Computed values

amorphous HfO₂ surface with an OH density of 6.7 nm⁻², reaction C2H5* + H2O → C2H6O + H* at a full inhibitor layer of iodoethane (bound by EtI → C2H5* + I*; 1.7 per nm²), 1.19 nm² cell, gas at 10 Pa by transition-state theory on r²SCAN+rVV10 (remark: this method missed its lab check on layers' densities and losses; one patch of a glass that a learned potential made; other bonds change too) -> log10 of the site-normalised net rate (s⁻¹) at 150 °C, parallel reactions not considered -13.0, log10 of the site-normalised net rate (s⁻¹) at 250 °C, parallel reactions not considered -10.4, log10 of the site-normalised net rate (s⁻¹) at 350 °C, parallel reactions not considered -8.6, log10 of the site-normalised net rate (s⁻¹) at 450 °C, parallel reactions not considered -7.2